Calculated properties

formula	symmetry	system	method	result
PbSnAg$_2$Br$_6$	Cm	biaxially strained by +2% in the (001) plane, cell otherwise fixed	PBEsol	lowest optical-branch frequency at the BZ center (negative for an imaginary mode) 17.51 cm⁻¹; one-third of the trace of the high-frequency dielectric tensor 4.550; n$_{avg}$ (long-wavelength limit, mean over directions) 2.133
Bi$_2$InCa	C2/m	-	PBEsol	density of electronic states g(E) within roughly 0.4 eV on either side of the Fermi level 0.447 states/eV per atom; maximum zone-centre vibrational frequency of the computational cell 158.7 cm⁻¹
Ra2LaBiO6	R-3	-	r²SCAN	conduction-band effective mass 0.48 m₀
Fe$_2$NaIO$_6$	R3	-	r²SCAN+rVV10	magnetic moment 0.00 Bohr magnetons per atom